Q: What does HSE06 (relaxed in HSE06) + transition-state theory with r2SCAN prefactors give for missing oxygen atom in the amorphous InGaZnO4 network (168-atom supercell, sample 4) (remark: a learned potential made the glass; not checked against measurements)?
A: The activation energy of the defect's diffusivity (charge +2, 100 to 400 °C) is 1.50 eV and the log10 of the diffusivity's Arrhenius prefactor in cm²/s (charge +2, 100 to 400 °C) is -1.0.